Computed values

When Y on Ti's site in anatase TiO2 [I41/amd] (charge +1, spin 1, about D2d symmetry, nucleus: O with 3 Ti at 1.92 to 1.99 Å, 2.68 Å from the atom with the most spin, mean of 8 alike) is calculated with HSE (remark: a lower, rearranged state exists), the ¹⁷O isotropic hyperfine coupling constant is -4.78 MHz, the ¹⁷O axial hyperfine parameter b with A∥ = a + 2b is -3.15 MHz, the net spin within the atom's Voronoi cell is 0.035 electrons, the s-orbital spin population in the atom's PAW sphere is 0.001 electrons and the integrated p spin density inside the atomic PAW sphere is 0.032 electrons. When interstitial molybdenum (Moᵢ) in m-HfO₂ (charge +2, spin 1, about Ci symmetry, nucleus: O with 1 Mo at 2.05 Å and 3 Hf at 2.16 to 2.20 Å, 2.05 Å from the atom with the most spin, mean of 2 alike) is calculated with DD-PBE0 on HSE06 geometries (remark: the ground state is unsure), the ¹⁷O isotropic hyperfine coupling constant is -1.65 MHz, the ¹⁷O axial hyperfine parameter b with A∥ = a + 2b is 3.49 MHz, the nuclear quadrupole coupling constant of ¹⁷O is 2.19 MHz and the net spin within the atom's Voronoi cell is 0.098 electrons. We ran r²SCAN on HSE06 geometries on a boron–aluminum defect pair (B_Si–Al_Si) in low quartz (SiO₂) (charge -1, spin 1/2, about C1 symmetry, nucleus: O with 1 B at 1.44 Å and 1 Si at 1.60 Å, 2.3 Å from the atom with the most spin) (remark: HSE06, which gave the structure, may spread the hole too far; in a test radical the isotropic part was over 25% off the all-electron value) and found that its ¹⁷O isotropic hyperfine coupling constant is -24.3 MHz and its ¹⁷O axial hyperfine parameter b with A∥ = a + 2b is -17.7 MHz. We ran PBEsol on HSE06 geometries on interstitial nitrogen (Nᵢ) in InGaZnO₄ [No. 10] (Ga and Zn ordered in rows, charge +2, spin 1/2, about Cs symmetry, nucleus: O with 1 N at 1.36 Å and 1 Ga at 1.95 Å, 1.36 Å from the atom with the most spin) and found that its ¹⁷O isotropic hyperfine coupling constant is -6.89 MHz, its ¹⁷O axial hyperfine parameter b with A∥ = a + 2b is -22.2 MHz, its nuclear quadrupole coupling constant of ¹⁷O is -10.4 MHz and its net spin within the atom's Voronoi cell is 0.125 electrons.